First-principles data

## stannite Cu2CdSnS4 in I-42m
DFT (r2SCAN) results
remark: may be too low, without LO-TO splitting
maximum phonon frequency: 356 cm-1

## SrAs3 (strontium triarsenide) in C2/m
r2SCAN+rVV10 results
remark: may be too low, without LO-TO splitting
maximum phonon frequency: 251 cm-1

## Zn3FeCr8S16 in R3m
DFT (r2SCAN) results
maximum phonon frequency: 399 cm-1
average phonon frequency: 249 cm-1
Debye temp. (from avg. phonon frequency): 477 K
maximum phonon gap: 0 cm-1
zero-point vibrational energy (ZPVE): 46.2 meV/atom
constant-volume specific heat capacity at 298 K: 0.519 J/(g K)

## Ag2La in Imma
DFT (r2SCAN) results
maximum phonon frequency: 155 cm-1
average phonon frequency: 89 cm-1
Debye temp. (from avg. phonon frequency): 171 K
maximum phonon gap: 0 cm-1
zero-point vibrational energy (ZPVE): 16.6 meV/atom
constant-volume specific heat capacity at 298 K: 0.207 J/(g K)

## Pd2SrGe2 in I4/mmm
DFT (r2SCAN) results
maximum phonon frequency: 197 cm-1
average phonon frequency: 125 cm-1
Debye temp. (from avg. phonon frequency): 240 K
maximum phonon gap: 20 cm-1
zero-point vibrational energy (ZPVE): 23.3 meV/atom
constant-volume specific heat capacity at 298 K: 0.270 J/(g K)

## Ba7AgB6O18 in P-1
DFT (r2SCAN) results
remark: may be too low, without LO-TO splitting
maximum phonon frequency: 1338 cm-1

## NbY3O7 in C2221
DFT (r2SCAN) results
maximum phonon frequency: 863 cm-1
ω_LO,max at Γ: 863 cm-1
average phonon frequency: 335 cm-1
Debye temp. (from avg. phonon frequency): 643 K
maximum phonon gap: 24 cm-1
zero-point vibrational energy (ZPVE): 62.3 meV/atom

## CsNiCl3 in P63/mmc
r2SCAN+U+rVV10 results
maximum phonon frequency: 284 cm-1
average phonon frequency: 149 cm-1
Debye temp. (from avg. phonon frequency): 286 K
maximum phonon gap: 0 cm-1
zero-point vibrational energy (ZPVE): 27.7 meV/atom
constant-volume specific heat capacity at 298 K: 0.397 J/(g K)

## KSbCl6 in C2/c
r2SCAN+rVV10 results
maximum phonon frequency: 361 cm-1
ω_LO,max at Γ: 361 cm-1
average phonon frequency: 165 cm-1
Debye temp. (from avg. phonon frequency): 316 K
maximum phonon gap: 71 cm-1
zero-point vibrational energy (ZPVE): 30.7 meV/atom

## CH3KO4S in P21/c
r2SCAN+rVV10 results
maximum phonon frequency: 3159 cm-1
average phonon frequency: 857 cm-1
Debye temp. (from avg. phonon frequency): 1644 K
maximum phonon gap: 1519 cm-1
zero-point vibrational energy (ZPVE): 159.4 meV/atom
constant-volume specific heat capacity at 298 K: 0.872 J/(g K)

## TaRbCl6 in C2/c
r2SCAN+rVV10 results
maximum phonon frequency: 381 cm-1
average phonon frequency: 161 cm-1
Debye temp. (from avg. phonon frequency): 309 K
maximum phonon gap: 100 cm-1
zero-point vibrational energy (ZPVE): 30.0 meV/atom
constant-volume specific heat capacity at 298 K: 0.389 J/(g K)

## CuZr3 in P4/mmm
DFT (r2SCAN) results
maximum phonon frequency: 209 cm-1
average phonon frequency: 132 cm-1
Debye temp. (from avg. phonon frequency): 253 K
maximum phonon gap: 0 cm-1
zero-point vibrational energy (ZPVE): 24.6 meV/atom
constant-volume specific heat capacity at 298 K: 0.285 J/(g K)

## GdKP4O12 in C2/c
DFT (r2SCAN) results
maximum phonon frequency: 1352 cm-1
average phonon frequency: 506 cm-1
Debye temp. (from avg. phonon frequency): 971 K
maximum phonon gap: 100 cm-1
zero-point vibrational energy (ZPVE): 94.1 meV/atom
constant-volume specific heat capacity at 298 K: 0.564 J/(g K)

## CuSbTeO6 in P-31c
DFT (r2SCAN) results
remark: has imaginary modes; may be too low, without LO-TO splitting
maximum phonon frequency: 625 cm-1

## MnCaSr3O6 in R-3c
r2SCAN+U results
maximum phonon frequency: 585 cm-1
average phonon frequency: 305 cm-1
Debye temp. (from avg. phonon frequency): 584 K
maximum phonon gap: 0 cm-1
zero-point vibrational energy (ZPVE): 56.6 meV/atom
constant-volume specific heat capacity at 298 K: 0.495 J/(g K)

## AgOF2 in C2
r2SCAN+rVV10 results
remark: may be too low, without LO-TO splitting
maximum phonon frequency: 1590 cm-1